Computed values

At the r2SCAN molecular dynamics level, the recoil ejection of F from the surface of AlN(0001) partially F-terminated, 3 F to every 4 top-layer Al (kick along the outward normal to the F atom, which has 2 F-Al bonds to the surface and lies 0.49 Å below the highest atom, 1.00 nm² cell at 0 K, one trajectory after a recoil of 8.005 eV) (remark: the fragment may still share charge with the slab where its flight was stopped) shows an increase in potential energy at t = 6.11 fs of 1.08 eV, an increase in potential energy at t = 12.93 fs of 2.74 eV, an increase in potential energy at t = 19.49 fs of 3.90 eV, an increase in potential energy at t = 28.68 fs of 4.96 eV, an increase in potential energy at t = 39.5 fs of 5.65 eV and an increase in potential energy at t = 49.66 fs of 5.98 eV. According to r2SCAN molecular dynamics, the recoil ejection of Al from the surface of initially clean Al(110) with 6.7 Cl atoms added per nm² (kick along the outward normal to the Al atom, which has 7 Al-Al and 2 Al-Cl bonds to the surface and lies 2.08 Å below the highest atom, 0.90 nm² cell at 0 K, one trajectory after a recoil of 8.192 eV) has an increase in potential energy at t = 7.15 fs of 0.89 eV, an increase in potential energy at t = 15.41 fs of 3.48 eV, an increase in potential energy at t = 28.81 fs of 2.72 eV, an increase in potential energy at t = 56.86 fs of 4.21 eV, an increase in potential energy at t = 92.4 fs of 6.10 eV and an increase in potential energy at t = 119.67 fs of 6.21 eV.